Calculated properties

TaMo2Se6 in C2/m; r2SCAN+rVV10; real part of the dielectric constant at a wavelength of 633 nm: 9.3; ε″(633 nm): 8.2
TiMnRu2 in Fm-3m; r²SCAN; real part of the dielectric constant at a wavelength of 633 nm: 8.6; ε″(633 nm): 27
NiPt2 in P-3m1; r²SCAN; real part of the dielectric constant at a wavelength of 633 nm: -16; ε″(633 nm): 25
LiAcPt2Sn2 in P-3m1; r²SCAN; real part of the dielectric constant at a wavelength of 633 nm: -6.1; ε″(633 nm): 12
Zr2AsSe6 in C2/m; r2SCAN+rVV10; real part of the dielectric constant at a wavelength of 633 nm: 4.7; ε″(633 nm): 8.8
HfPd2Au2 in C2/m; r²SCAN; real part of the dielectric constant at a wavelength of 633 nm: 9.1; ε″(633 nm): 21
Ti8CN2 in C2/m; r²SCAN; real part of the dielectric constant at a wavelength of 633 nm: 3.6; ε″(633 nm): 20
InSnSe2 in I4mm; r2SCAN+rVV10; real part of the dielectric constant at a wavelength of 633 nm: 4.4; ε″(633 nm): 14
Sr2In3Al in Cm; r²SCAN; real part of the dielectric constant at a wavelength of 633 nm: 7.0; ε″(633 nm): 31
Mg6PdZn5 in P2/m; r²SCAN; real part of the dielectric constant at a wavelength of 633 nm: -30; ε″(633 nm): 16
MgTa2Co2 in P4/mbm; r²SCAN; real part of the dielectric constant at a wavelength of 633 nm: 6.6; ε″(633 nm): 25
Zr4NiPd in P4/mcc; r²SCAN; real part of the dielectric constant at a wavelength of 633 nm: -9.0; ε″(633 nm): 22
La4CuGe8 in Pmm2; r²SCAN; real part of the dielectric constant at a wavelength of 633 nm: 0.35; ε″(633 nm): 16
Ti2Co3Ge2 in R3m; r²SCAN; real part of the dielectric constant at a wavelength of 633 nm: 20; ε″(633 nm): 26
W2FePt in I4/mmm; r²SCAN; real part of the dielectric constant at a wavelength of 633 nm: -5.7; ε″(633 nm): 29
CaAu10Zn2 in Fmmm; r²SCAN; real part of the dielectric constant at a wavelength of 633 nm: -16; ε″(633 nm): 11